Simulation summary

Calculations on the reaction of Si(NH2)3(NHCH3) with H2O in water to give CH3(NH2) and Si(OH)(NH2)3 (un-ionized molecules at 1 M in pure water, without explicit solvation) with DLPNO-CCSD(T)/CBS//B3LYP-D4 plus ωB97M-V/SMD solvation (remark: checked against only a few measurements) yield a free energy of reaction ΔG_r (T = 25 °C) of -56.0 kJ mol⁻¹.
Calculations on the aqueous reaction HCl + Si(OH)3(OAl(OH)2(H2O)) → Si(OH)4 + AlCl(OH)2(H2O) (undissociated molecules at 1 mol/L in pure water, no explicit solvent) with ωB97M-V/SMD//B3LYP-D4 (remark: checked against only a few measurements) yield a free energy of reaction ΔG_r (T = 25 °C) of -21.6 kJ mol⁻¹ and a change in electronic energy on reaction of -13.1 kJ mol⁻¹.
With PBE0-D3(BJ)/SMD//B3LYP-D4, we obtain for the aqueous reaction HF + In(OH)2(PH2)(H2O) → PH3 + InF(OH)2(H2O) (undissociated molecules at 1 mol/L in pure water, no explicit solvent) (remark: checked against only a few measurements; the continuum hydrates HF too weakly) a free energy of reaction ΔG_r (T = 25 °C) of -7.4 kJ mol⁻¹.
With LC-ωPBE-D3(BJ)/SMD//B3LYP-D4, we obtain for the reaction CH3COOH + Si(OH)3(NH2) → Si(OH)3(OC(O)(CH3)) + NH3 in aqueous solution (un-ionized molecules at 1 M in pure water, without explicit solvation) (remark: checked against only a few measurements) a free energy of reaction ΔG_r (T = 25 °C) of -17.1 kJ mol⁻¹.
Calculations on the aqueous reaction H2O2 + H16Si10 (SMILES [SiH2]1[SiH]2[SiH2][SiH]3[SiH2][SiH]1[SiH2][SiH]([SiH2]2)[SiH2]3) → H2O + H16OSi10 (SMILES O1[SiH2][SiH]2[SiH2][SiH]3[SiH2][SiH]1[SiH2][SiH]([SiH2]2)[SiH2]3) (un-ionized molecules at 1 M in pure water, without explicit solvation) with PBE0-D3(BJ)/SMD//B3LYP-D4 (remark: checked against only a few measurements) yield a free energy of reaction ΔG_r (T = 25 °C) of -438.4 kJ mol⁻¹.
Calculations on H2O2 + Al(OH)2(OAlF2(H2O))(H2O) → AlF2(OOH)(H2O) + Al(OH)3(H2O) in aqueous solution (un-ionized molecules at 1 M in pure water, without explicit solvation) with DLPNO-CCSD(T)/CBS//B3LYP-D4 plus ωB97M-V/SMD solvation (remark: checked against only a few measurements) yield a free energy of reaction ΔG_r (T = 25 °C) of 52.6 kJ mol⁻¹.
Calculations on the aqueous reaction CH3C(O)OOH + Si(SiH3)(OSiH3)3 → CH3COOH + Si(OSiH3)4 (undissociated molecules at 1 mol/L in pure water, no explicit solvent) with r²SCAN-D4/SMD//B3LYP-D4 (remark: checked against only a few measurements) yield a free energy of reaction ΔG_r (T = 25 °C) of -530.1 kJ mol⁻¹.
Calculations on the aqueous reaction H2O + GeH(OH)2(GeH3) → GeH4 + GeH(OH)3 (undissociated molecules at 1 mol/L in pure water, no explicit solvent) with r²SCAN-D4/SMD//B3LYP-D4 (remark: checked against only a few measurements) yield a free energy of reaction ΔG_r (T = 25 °C) of -20.6 kJ mol⁻¹.
With r²SCAN-D4/SMD//B3LYP-D4, we obtain for the reaction of H2O with SiF(OH)2(NHSiH3) in water to give SiH3(NH2) and SiF(OH)3 (un-ionized molecules at 1 M in pure water, without explicit solvation) (remark: checked against only a few measurements) a free energy of reaction ΔG_r (T = 25 °C) of -38.8 kJ mol⁻¹.
With r²SCAN-D4/SMD//B3LYP-D4, we obtain for the aqueous reaction HF + Ge(SiH3)4 → GeF(SiH3)3 + SiH4 (undissociated molecules at 1 mol/L in pure water, no explicit solvent) (remark: checked against only a few measurements; the continuum hydrates HF too weakly) a free energy of reaction ΔG_r (T = 25 °C) of -11.9 kJ mol⁻¹.
Calculations on the aqueous reaction HCl + In(OH)2(OInF(OH)(H2O))(H2O) → InFCl(OH)(H2O) + In(OH)3(H2O) (undissociated molecules at 1 mol/L in pure water, no explicit solvent) with LC-ωPBE-D3(BJ)/SMD//B3LYP-D4 (remark: checked against only a few measurements) yield a free energy of reaction ΔG_r (T = 25 °C) of -46.8 kJ mol⁻¹.
With r²SCAN-D4/SMD//B3LYP-D4, we obtain for the aqueous reaction [PH(O)2(OCH2CH3)]⁻ + H2O → CH3CH2OH + [PH(O)2(OH)]⁻ (un-ionized molecules at 1 M in pure water, without explicit solvation) (remark: checked against only a few measurements) a free energy of reaction ΔG_r (T = 25 °C) of -3.6 kJ mol⁻¹.